Simulation summary

## LaYSc₂O₆ [Cm], biaxial ε∥ = +2%, (001) plane
SevenNet-0 (machine-learned potential) results
cell volume per atom: 13.8 A^3/atom